## ordered Ga$_{0.25}$Al$_{0.75}$N in Pm, monoclinic, Pm ordering, 33% unlike pairs
LDA results
remark: doubtful: it includes the strain energy of another functional's geometry
E − E(Pmc21 order, 42% unlike pairs): 1.645 meV atom⁻¹